Computed values

We ran r2SCAN on double perovskite LiBa2OsO6 and found that its decomposition energy per O2 released is 4.19 eV per molecule and its first-stage gravimetric O2 release capacity is 2.3 %.
We ran r2SCAN on ilmenite-type CaPbO3 and found that its decomposition energy per O2 released is 1.12 eV per molecule and its first-stage gravimetric O2 release capacity is 1.8 %.
When Na2BaFeO5 (No. 129) is calculated with r²SCAN+U (remark: the crystal is unstable), the decomposition energy per O2 released is -2.32 eV per molecule.
We ran r2SCAN on NaSr2OsO6 (P21/c) and found that its decomposition energy per O2 released is 2.94 eV per molecule and its first-stage gravimetric O2 release capacity is 2.9 %.
When NaBa2CuO4 (No. 139) is calculated with r2SCAN, the decomposition energy per O2 released is 3.53 eV per molecule and the first-stage gravimetric O2 release capacity is 3.8 %.
When wulfenite (PbMoO4) (species: O2) is calculated with r2SCAN, the decomposition energy per O2 released is 5.51 eV per molecule and the first-stage gravimetric O2 release capacity is 8.7 %.
When BaPtO3 (No. 194) is calculated with r2SCAN (remark: the crystal is unstable), the decomposition energy per O2 released is 1.16 eV per molecule.
We ran a search for the first decomposition (PBE), in part estimated by learned potentials on CaCrO4 (I41/amd) (species: O2, start: crystal) and found that its decomposition energy per O2 released is 4.52 eV per molecule and its first-stage gravimetric O2 release capacity is 15.4 %.
We ran r2SCAN on LiAc2BiO6 (No. 14) and found that its decomposition energy per O2 released is 2.02 eV per molecule and its first-stage gravimetric O2 release capacity is 1.0 %.
When CuAl2O4 (No. 141) is calculated with r2SCAN (remark: the crystal is unstable), the decomposition energy per O2 released is 0.84 eV per molecule.
When Cs2K3TlO4 (No. 11) is calculated with r2SCAN (remark: the crystal is unstable), the decomposition energy per O2 released is 3.26 eV per molecule.
We ran r2SCAN on Cu3(PO4)2 (P-1) and found that its decomposition energy per O2 released is 3.51 eV per molecule and its first-stage gravimetric O2 release capacity is 4.2 %.
When NdBiCuO4 (I4mm) is calculated with vdW-DF3-opt2 (remark: the crystal is unstable), the decomposition energy per O2 released is 2.67 eV per molecule.
When NaAg4GaO4 (No. 20) (species: O2) is calculated with r2SCAN, the decomposition energy per O2 released is 0.66 eV per molecule and the first-stage gravimetric O2 release capacity is 1.8 %.
We ran r²SCAN+U on Sr2NdFeO5 (No. 46) (remark: the crystal is unstable) and found that its decomposition energy per O2 released is 6.07 eV per molecule.
When Cu8(AsPO7)(P2O7)3 (No. 1) is calculated with r2SCAN (remark: the crystal is unstable), the decomposition energy per O2 released is 1.88 eV per molecule.
We ran r2SCAN on K3VO(CO3)(O2)2 (Cm) (remark: the crystal is unstable) and found that its decomposition energy per O2 released is -0.67 eV per molecule.
When SrAgO2 (No. 123) is calculated with r2SCAN, the decomposition energy per O2 released is 1.25 eV per molecule and the first-stage gravimetric O2 release capacity is 3.5 %.
When TlSr2O3Cl (No. 187) is calculated with a search for the first decomposition (r²SCAN), in part estimated by learned potentials, the decomposition energy per O2 released is 2.88 eV per molecule and the first-stage gravimetric O2 release capacity is 3.5 %.
We ran r2SCAN on BaRhO3 (No. 194) (remark: the crystal is unstable) and found that its decomposition energy per O2 released is 2.24 eV per molecule.
When MgAc2ZrO6 (R-3) is calculated with r2SCAN, the decomposition energy per O2 released is 11.78 eV per molecule and the first-stage gravimetric O2 release capacity is 8.2 %.
When double perovskite Ba2EuSbO6 is calculated with r2SCAN, the decomposition energy per O2 released is 6.54 eV per molecule and the first-stage gravimetric O2 release capacity is 7.4 %.
When Ba2GdBiO6 (No. 225) is calculated with r2SCAN (remark: the crystal is unstable), the decomposition energy per O2 released is 3.61 eV per molecule.
When Ba2ScSbO6 (No. 225) is calculated with r2SCAN, the decomposition energy per O2 released is 6.56 eV per molecule and the first-stage gravimetric O2 release capacity is 8.9 %.
When NaAgO2 (C2/m) is calculated with r2SCAN (remark: the crystal is unstable), the decomposition energy per O2 released is 0.91 eV per molecule.
When Li2NiAlO4 (No. 10) is calculated with r²SCAN+U (remark: the crystal is unstable), the decomposition energy per O2 released is 1.53 eV per molecule.
We ran r2SCAN on LiSr2OsO6 (No. 87) and found that its decomposition energy per O2 released is 3.77 eV per molecule and its first-stage gravimetric O2 release capacity is 2.6 %.
When K2TlYO4 (No. 10) is calculated with r2SCAN (remark: the crystal is unstable), the decomposition energy per O2 released is 2.40 eV per molecule.
When LiNiO2 (No. 12) is calculated with r²SCAN+U (remark: the crystal is unstable), the decomposition energy per O2 released is 2.02 eV per molecule.
When Ba3Mn2O8 (No. 166) is calculated with a search for the first decomposition (r²SCAN), in part estimated by learned potentials, the decomposition energy per O2 released is 2.74 eV per molecule and the first-stage gravimetric O2 release capacity is 2.5 %.
We ran r2SCAN on K2Ba(O2)2 (C2/m) (remark: the crystal is unstable) and found that its decomposition energy per O2 released is 1.22 eV per molecule.
We ran r²SCAN+U on Li2NiO2F (No. 12) (remark: the crystal is unstable) and found that its decomposition energy per O2 released is 1.96 eV per molecule.